Calculated properties

- zinc-blende GaP, platinum incorporated on the gallium sublattice (Pt(Ga)), charge +1, spin 1, about Cs symmetry, nucleus: P with 1 Pt at 2.32 Å and 3 Ga at 2.37 to 2.41 Å, 2.32 Å from the atom with the most spin, mean of 2 alike: hybrid DFT (HSE06) (remark: the ground state is unsure; the isotropic part lacks core polarization) weakest principal phosphorus-31 hyperfine coupling 21.4 MHz, ³¹P A-tensor principal component of second-largest magnitude 37.0 MHz, ³¹P principal hyperfine coupling constant (largest in magnitude) 124 MHz